We ran DFT (PBEsol) on Co2Sn2Ge in P-3m1 (remark: without LO-TO splitting) and found that its top optical phonon is 208 cm⁻¹.
We ran DFT-LDA on LiCaCoH6 in #216 (remark: without LO-TO splitting) and found that its top optical phonon is 1916 cm⁻¹.
We ran r2SCAN+D3(BJ) on Sr2ZnO3 in #71 (remark: without LO-TO splitting) and found that its top optical phonon is 463 cm⁻¹.
When VWO5 in #38 (fixed RuWO5 cell) is calculated with DFT (PBEsol) (remark: without LO-TO splitting), the top optical phonon is 719 cm⁻¹.
We ran EAM (force field) on ZrNiAl in #194 (remark: without LO-TO splitting) and found that its top optical phonon is 315 cm⁻¹.
We ran DFT (PBEsol) on Y2C in #194 (remark: without LO-TO splitting) and found that its top optical phonon is 436 cm⁻¹.
We ran r2SCAN meta-GGA on Ba2RuZnO6 in #225 (uniaxial [111] strain of +1%) (remark: not the ground state; without LO-TO splitting) and found that its top optical phonon is 711 cm⁻¹.
When antiperovskite Mn4N in Pm-3m (+0.5% uniaxial strain along [001]) is calculated with DFT (PBEsol) (remark: doubtful; without LO-TO splitting), the top optical phonon is 656 cm⁻¹.